Simulation summary

single Rh adatom at an A-type step on Rh(111) with Co in every other edge site
functional: transition-state theory on PBEsol
remark: the same calculation in r2SCAN+rVV10 missed its lab check on barriers; the added element's arrangement is assumed
hopping rate per path along the step edge, at its foot, at 25 °C: 0.012 s⁻¹
hopping rate per path along the step edge, at its foot, at 100 °C: 11 s⁻¹
hopping rate per path along the step edge, at its foot, at 250 °C: 26000 s⁻¹
hopping rate per path along the step edge, at its foot, at 400 °C: 1.9e+06 s⁻¹

isolated Ir adatom at the B-type step (triangular microfacet) on Ru(0001)
functional: transition-state theory on RPBE with PBEsol's prefactor
remark: the same calculation in r2SCAN+rVV10 missed its lab check on barriers
hopping rate per path along the step edge, at its foot, at 25 °C: 0.56 s⁻¹
hopping rate per path along the step edge, at its foot, at 100 °C: 170 s⁻¹
hopping rate per path along the step edge, at its foot, at 250 °C: 110000 s⁻¹
hopping rate per path along the step edge, at its foot, at 400 °C: 4.1e+06 s⁻¹

Mo self-adatom at a close-packed step on Mo(110), Ni impurities filling alternate edge positions
functional: transition-state theory on RPBE with PBEsol's prefactor
remark: the same calculation in r2SCAN+rVV10 missed its lab check on barriers; the adatom is metastable, as it's lower once it enters or rearranges the surface; the added element's arrangement is assumed
hopping rate per path along the step edge, at its foot, at 25 °C: 15 s⁻¹
hopping rate per path along the step edge, at its foot, at 100 °C: 2900 s⁻¹
hopping rate per path along the step edge, at its foot, at 250 °C: 1.1e+06 s⁻¹
hopping rate per path along the step edge, at its foot, at 400 °C: 3.2e+07 s⁻¹

a single Cu adatom at a close-packed step, with Mn in every second site of its edge, of Cu(100)
functional: transition-state theory on r2SCAN+rVV10 with PBEsol's prefactor
remark: this method missed its lab check on barriers; the added element's arrangement is assumed
hopping rate per path along the step edge, at its foot, at 25 °C: 62000 s⁻¹
hopping rate per path along the step edge, at its foot, at 100 °C: 2.3e+06 s⁻¹
hopping rate per path along the step edge, at its foot, at 250 °C: 1.4e+08 s⁻¹
hopping rate per path along the step edge, at its foot, at 400 °C: 1.3e+09 s⁻¹